Computed values

## LaOsSi3 (space group I4mm)
PBEsol+SOC results
plasma frequency ω_p: 3.9 eV
root-mean-square Fermi velocity: 0.50 ×10⁶ m/s
ω_log: 21 meV
Allen–Dynes root-mean-square phonon frequency ω_2: 26 meV
λ⟨ω²⟩: 310 meV²
phonon energy at 50% of the integrated e-ph coupling strength λ: 21 meV

## TiFeAl2 (space group F-43m)
r2SCAN results
average phonon wavenumber: 256 cm^-1
Debye temperature from the mean phonon frequency: 491 K
maximum phonon gap: 9 cm^-1
zero-point energy: 47.6 meV atom⁻¹
mass-specific isochoric heat capacity at 298 K: 0.551 J/g·K